At the r2SCAN, intrinsic part, bands filled at 300 K level, ScHfNb2C4 (R3m, rhombohedral) shows a r²SCAN intrinsic SHC for a spin current polarized along its flow direction of 73 ħ/e S/cm and a spin Hall conductivity (r2SCAN) of -89 ħ/e S/cm.
According to DFT-r2SCAN, Fe6Ga2B (P-62m, hexagonal) has a modulus of rigidity (G) of 79 GPa and an elastic modulus of 204 GPa.
According to r2SCAN's bands fitted to HSE06's (with spin-orbit coupling), Ag2InGaS4 (I-4, tetragonal) has an Eg of the adopted band structure in HSE06 with spin-orbit interaction of 1.85 eV.
At the r2SCAN+rVV10 level, Ag2MgSiS4 (Pc, monoclinic) shows a modulus of rigidity (G) of 16 GPa and an elastic modulus of 44 GPa.